Computed values

With r²SCAN, we obtain for the point defect Sn_{Sb} in cubic Nb₃Sb₂Te₅ in No. 217 (sublattice concentration 1/8) a total spin moment m_s of the cell of 1 μB and a largest local magnetic moment (spin contribution) of 0.177 μB. With LDA, we obtain for the point defect Li_{Al} in AlN (aluminium nitride) (sublattice concentration 1/36) a total spin moment m_s of the cell of 2 μB and a largest local magnetic moment (spin contribution) of 0.309 μB. Calculations on the point defect Fe_{Zn} (site 1 of 3) in monoclinic ordered Hg₀.₄Zn₀.₆Se in No. 8 (sublattice concentration 1/9) with optB88-vdW+U (remark: doubtful: the moment doesn't fit the electron count, so bands are partly filled on this k-mesh) yield a total spin moment m_s of the cell of 4.222 μB and a largest local magnetic moment (spin contribution) of 3.544 μB. With PBEsol, we obtain for the point defect C_{O} in rhombohedral MgLa₂GeO₆ in No. 148 (C doping level: 8.33%) a total spin moment m_s of the cell of 2 μB and a largest local magnetic moment (spin contribution) of 0.974 μB.